Simulation summary

Compound; Space group; Case; Theory; Result
Cr5 In1 Se8; Cm; (40-1)-oriented surface, 2 Se termination above Cr and CrSe, from the bulk band edges; HSE06; ionization potential 5.72 eV
Hf1 S2; Fd-3m; hafnium-site zirconium (Zr(Hf)), in the growth that favours it most; r2SCAN with HSE06 band edges; "formation energy (charge +2, Fermi level at VBM) 0.39 eV; formation energy (charge 0, Fermi level at VBM) 0.11 eV"